Computed values

1. amorphous SiO2 with 4.1 OH per nm², tricarbonyl(trimethylenemethane)ruthenium adsorbed on a full inhibitor layer of 1,2,4-triazole (bound by triazole + OH* → C2H2N3* + H2O; 3.4 per nm²), less one molecule per cell,, 1.45 nm² cell: optB88-vdW//r²SCAN+rVV10 (remark: not checked against measurements; one patch of a glass that a learned potential made; the slab has a lower form) adsorption energy of the intact molecule, negative when bound -0.85 eV
2. bare ruthenium(0001), HfI4 adsorbed on a full inhibitor layer of 3-hexyne (bound by hexyne → C6H9* + ½ H2; 3.2 per nm²), less one molecule per cell,, 1.57 nm² of surface per supercell: r²SCAN+rVV10 (remark: not checked against measurements; it binds more strongly between the inhibitors) adsorption energy of the intact molecule, negative when bound -0.56 eV
3. Si(100)-(2×1), with one H on each dimer atom, BCl3 adsorbed, 1.18 nm² cell: optB88-vdW//r²SCAN+rVV10 (remark: not checked against measurements) adsorption energy of the intact molecule, negative when bound -0.36 eV
4. bare tungsten(110), (cyclopentadienyl)trimethoxohafnium adsorbed on a full inhibitor layer of bis(dimethylamino)dimethylsilane (bound by SiMe2(NMe2)2 → SiC4H12N* + C2H6N*; 1.3 per nm²), less one molecule per cell,, 1.48 nm² of surface per supercell: optB88-vdW//r²SCAN+rVV10 (remark: not checked against measurements) adsorption energy of the intact molecule, negative when bound -2.26 eV
5. amorphous Si3N4 with 4.3 NH2 and 4.3 NH per nm², tricarbonyl(cycloheptatriene)molybdenum adsorbed, 1.16 nm² cell: optB88-vdW//r²SCAN+rVV10 (remark: not checked against measurements; one patch of a glass that a learned potential made; the slab has a lower form) adsorption energy of the intact molecule, negative when bound -1.00 eV
6. bare Mo(110), Mo(C6H6)2 adsorbed on a full inhibitor layer of acetic acid (bound by AcOH → C2H3O* + O* + ½ H2; 3.9 per nm²), less one molecule per cell,, 1.54 nm² cell: optB88-vdW//r²SCAN+rVV10 (remark: not checked against measurements; a structure isn't fully relaxed) adsorption energy of the intact molecule, negative when bound -1.24 eV
7. clean TiN(100), H2 adsorbed on a full inhibitor layer of hexamethyldisilazane (bound by SiMe3(NHSiMe3) → Si2C6H18N* + ½ H2; 1.7 per nm²), 1.78 nm² of surface per supercell: rev-vdW-DF2//r²SCAN+rVV10 (remark: r2SCAN+rVV10 missed its lab check on layers' densities and losses) adsorption energy of the intact molecule, negative when bound -0.05 eV
8. bare amorphous HfO₂ surface, butanethiol adsorbed, 1.19 nm² of surface per supercell: rev-vdW-DF2//r²SCAN+rVV10 (remark: this method missed its lab check on desorption; one patch of a glass that a learned potential made) adsorption energy of the intact molecule, negative when bound -1.48 eV
9. disordered RuO2 layer on Ru(0001), with 3.8 OH per nm² (a model of ruthenium's native oxide), HfCl4 adsorbed on a full inhibitor layer of (dimethylamino)trimethylsilane (bound by SiMe3(NMe2) + H* → SiC3H9* + C2H7N; 2.5 per nm²), 1.57 nm² cell: rev-vdW-DF2//r²SCAN+rVV10 (remark: not checked against measurements; its electronic state is in doubt; one patch of a glass that a learned potential made) adsorption energy of the intact molecule, negative when bound -0.35 eV
10. bare C54-TiSi₂(001) slab, HfCl4 adsorbed on a full inhibitor layer of (dimethylamino)trimethylsilane (bound by SiMe3(NMe2) → SiC3H9* + C2H6N*; 1.3 per nm²), less one molecule per cell,, 1.57 nm² of surface per supercell: r²SCAN+rVV10 (remark: not checked against measurements; the slab has a lower form) adsorption energy of the intact molecule, negative when bound -3.85 eV
11. AlN(0001) with 3/4 ML NH₂ and 1/4 ML NH₃ on the top-layer Al atoms, tetrakis(dimethylamido)hafnium adsorbed, 1.00 nm² of surface per supercell: HSE06-D3(BJ)//r²SCAN+rVV10 (remark: not checked against measurements; the polar slab has an unscreened field) adsorption energy of the intact molecule, negative when bound -0.80 eV
12. bare copper(111), MoO2Cl2 adsorbed on a full inhibitor layer of acetylacetone (enol) (bound by Hacac → C5H7O2* + ½ H2; 2.7 per nm²), less one molecule per cell,, 1.48 nm² of surface per supercell: optB88-vdW//r²SCAN+rVV10 (remark: not checked against measurements) adsorption energy of the intact molecule, negative when bound -1.50 eV
13. amorphous Ta2O5 with 4.7 OH per nm², MoCl5 adsorbed on a full inhibitor layer of bis(dimethylamino)dimethylsilane (bound by SiMe2(NMe2)2 + H* → SiC4H12N* + C2H7N; 3.1 per nm²), less one molecule per cell,, 1.27 nm² cell: optB88-vdW//r²SCAN+rVV10 (remark: not checked against measurements; one patch of a glass that a learned potential made; the adsorbed precursor is ionized, so this holds only at about one per cell; the slab has a lower form) adsorption energy of the intact molecule, negative when bound -1.08 eV
14. OH-terminated amorphous Al₂O₃ (7.2 OH nm⁻²), Mo(CO)6 adsorbed on a full inhibitor layer of 1,2,4-triazole (bound by triazole + OH* → C2H2N3* + H2O; 2.7 per nm²), 1.11 nm² of surface per supercell: HSE06-D3(BJ)//r²SCAN+rVV10 (remark: not checked against measurements; one patch of a glass that a learned potential made; the slab has a lower form) adsorption energy of the intact molecule, negative when bound -0.85 eV
15. OH-terminated amorphous TiO₂ (4.1 OH nm⁻²), bis(ethylcyclopentadienyl)ruthenium adsorbed on a full inhibitor layer of aniline (bound by aniline + OH* → C6H6N* + H2O; 2.7 per nm²), 1.46 nm² of surface per supercell: optB88-vdW//r²SCAN+rVV10 (remark: not checked against measurements; one patch of a glass that a learned potential made) adsorption energy of the intact molecule, negative when bound -1.44 eV
16. clean TiC(100), H2 adsorbed, 1.21 nm² of surface per supercell: optB88-vdW//r²SCAN+rVV10 (remark: not checked against measurements) adsorption energy of the intact molecule, negative when bound -0.13 eV